Simulation summary

Task: estimate the PBE0 result for Sr3Ti2SnO9 (space group P4/mmm).
Answer: theoretical lowest direct bandgap 4.448 eV

Q: What does DFT (PBEsol) give for KAlHf2O6 (space group Amm2)?
A: The theoretical lowest direct bandgap is 3.445 eV.

Q: What does DFT (LDA) give for Ga2Al3PSb4 (space group R3m) (+1% biaxial strain in the (0001) plane) (remark: doubtful: the gap is so narrow that the bands may be crossed or inverted)?
A: The theoretical lowest direct bandgap is 0.017 eV.

Q: What does HSE06@PBE give for lithium tantalate (space group R-3c)?
A: The theoretical lowest direct bandgap is 5.213 eV.
Measurements on LiTaO3 (R3c) find a smallest direct gap of 4.9 eV (298 K).

Task: estimate the DFT (PBE) result for ordered Ge1.5Si1.5N4 (space group R3) (+1.5% biaxial strain in the (0001) plane).
Answer: theoretical lowest direct bandgap 2.545 eV

Q: What does GFN1-xTB (tight binding) give for ordered Si0.125Ge0.875 (space group P-43m) (-0.8% biaxial strain in the (111) plane)?
A: The theoretical lowest direct bandgap is 0.226 eV.

Task: estimate the DFT (PBEsol) result for Zn2SSe (space group P3m1) (-2.25% uniaxial strain along [0001], other dimensions held).
Answer: theoretical lowest direct bandgap 1.605 eV

Task: estimate the DFT (r2SCAN) result for Mg2Zn2SeTe3 (space group Fmm2) (-1% uniaxial strain along [100]).
Answer: theoretical lowest direct bandgap 2.027 eV

Task: estimate the RPBE result for TiGeO4 (space group P-421m) (-2.25% biaxial strain in the (001) plane).
Answer: theoretical lowest direct bandgap 1.602 eV

Task: estimate the GLLB-SC result for TiSi2C3 (space group P3m1) (-3% biaxial strain in the (0001) plane).
Answer: theoretical lowest direct bandgap 1.883 eV

Task: estimate the HSEsol result for cubic lead zirconium oxide (on the lattice of BaZrO3).
Answer: theoretical lowest direct bandgap 3.382 eV

Task: estimate the hybrid DFT (HSE06) result for TlLiI2 (space group P4/mmm).
Answer: theoretical lowest direct bandgap 2.702 eV

Task: estimate the GW (G0W0@PBE) result for rock-salt MgSe (space group Fm-3m).
Answer: theoretical lowest direct bandgap 3.783 eV
Experimentally, MgSe (zinc blende, F-43m) has a band gap of 4.05 eV (300 K).

Q: What does HSE03 give for 3C-gallium(III) phosphide?
A: The theoretical lowest direct bandgap is 2.692 eV.
In the lab, it shows a smallest direct gap of 2.74 eV (approximate).

Task: estimate the optB88-vdW result for Sn2GeSeTe2 (space group P-3m1) (+2.4% shear strain between [0001] and [1-100]).
Answer: theoretical lowest direct bandgap 0.226 eV

Task: estimate the HSEsol result for SrTi2GeO6 (space group P4/mmm) (at 2 GPa).
Answer: theoretical lowest direct bandgap 3.631 eV

Task: estimate the DFT (r2SCAN) result for a two-dimensional structure of platinum ditelluride.
Answer: theoretical lowest direct bandgap 1.312 eV

Task: estimate the hybrid DFT (HSE06) result for a two-dimensional structure of GeInSbTe4.
Answer: theoretical lowest direct bandgap 1.156 eV

Task: estimate the hybrid DFT (HSE06) result for sellaite (magnesium fluoride) (at 10 GPa).
Answer: theoretical lowest direct bandgap 10.10 eV
As measured, MgF2 (P42/mnm) at ambient pressure has an optical gap of 11.8 eV (single crystal, approximate one-photon absorption edge).

Q: What does HSE06+D3(BJ)-ATM give for TiSi2O6 (space group C2) (-1% biaxial strain in the (100) plane)?
A: The theoretical lowest direct bandgap is 6.155 eV.

Q: What does GW (G0W0@PBE) give for InGa2AlP4 (space group Amm2)?
A: The theoretical lowest direct bandgap is 1.994 eV.

Q: What does DFT (PBEsol) give for hafnium orthosilicate (space group Cmmm)?
A: The theoretical lowest direct bandgap is 1.850 eV.

Task: estimate the DFT (PBE) result for Pb3Hg3Zn2Se8 (space group Cmm2).
Answer: theoretical lowest direct bandgap 0.772 eV

Q: What does DFT (PBE) give for dipotassium sulfide (space group Fm-3m)?
A: The theoretical lowest direct bandgap is 2.488 eV.